Simulation summary

1. defect chalcopyrite ZnGa2Se4, indium substitutional on zinc, 1 in 5: r2SCAN substitution energy 1.55 eV
2. TaNb5As2P4 in Cm, neutral Ta-on-Nb antisite (site 4 of 5), 36-atom cell, from the pure elements: PET-MAD-S 1.6 (machine-learned potential) formation energy 0.23 eV